Calculated properties

Calculations on LuLaO3 in P-6m2 with SOGGA (remark: without LO-TO splitting) yield a highest optical phonon frequency at Γ of 626 cm^-1.
Calculations on Hf2Co3Al in R-3m with hybrid DFT (HSE06) (remark: without LO-TO splitting) yield a highest optical phonon frequency at Γ of 449 cm^-1.
Calculations on Ba2LaBiO6 in C2/m with r2SCAN+D3(BJ)-ATM (remark: without LO-TO splitting) yield a highest optical phonon frequency at Γ of 653 cm^-1.
With DFT (PBEsol), we obtain for Na4AuHCl2 in P2/m (remark: without LO-TO splitting) a highest optical phonon frequency at Γ of 467 cm^-1.
With DFT (LDA), we obtain for Cr2In in I4/mmm (remark: without LO-TO splitting) a highest optical phonon frequency at Γ of 364 cm^-1.
Calculations on GaTaZrC in P-3m1 with MACE-MPA-0 (machine-learned potential) (remark: without LO-TO splitting) yield a highest optical phonon frequency at Γ of 516 cm^-1.
With DFT (LDA), we obtain for AlNaI4 in I-4 (on the lattice of CuAlI4) (remark: without LO-TO splitting) a highest optical phonon frequency at Γ of 348 cm^-1.
Calculations on LiAlI4 in I-4 (-1.5% biaxial strain in the (100) plane, other dimensions held) with hybrid DFT (HSE06) (remark: without LO-TO splitting) yield a highest optical phonon frequency at Γ of 342 cm^-1.
Calculations on Mg4ZnCd3Ga4 in P-43m with PET-OMAD-S (machine-learned potential) (remark: without LO-TO splitting) yield a highest optical phonon frequency at Γ of 236 cm^-1.
Calculations on MgGe4O9 in C2 with DFT (PBEsol) (remark: without LO-TO splitting) yield a highest optical phonon frequency at Γ of 875 cm^-1.
Calculations on AlTe in Fm-3m (-1.5% uniaxial strain along [001]) with DFT (PBEsol) (remark: without LO-TO splitting) yield a highest optical phonon frequency at Γ of 184 cm^-1.
Calculations on Sn2Pb3S2Se3 in R3m (-1% biaxial strain in the (11-20) plane) with DFT (r2SCAN) (remark: without LO-TO splitting) yield a highest optical phonon frequency at Γ of 224 cm^-1.